Calculated properties

HSE12s predicts that Pd4Au3Sn(1 0 0) surface (I4/mmm, #139) (10.4 Å thick layer) has an average DOS within approximately ±0.2 eV of the Fermi level of 0.225 states/eV per atom.

DFT (r2SCAN) gives a sheet of Cu2VS4 (P-42m, #111) (2 monolayers) an average DOS within approximately ±0.2 eV of the Fermi level of 0.813 states/eV per atom.

DFT (r2SCAN) predicts that Co5NiGa6(0 1 0) surface (Cmmm, #65) (12.0 Å thick layer) (remark: doubtful) has an average DOS within approximately ±0.2 eV of the Fermi level of 0.405 states/eV per atom, a spin polarisation near the Fermi level of -5.57 % and a maximum site-projected spin moment of 1.203 Bohr magnetons.

DFT (LDA) gives MnAl2 (Fddd, #70) an average DOS within approximately ±0.2 eV of the Fermi level of 0.438 states/eV per atom, a spin polarisation near the Fermi level of -74.94 % and a maximum site-projected spin moment of 1.089 Bohr magnetons.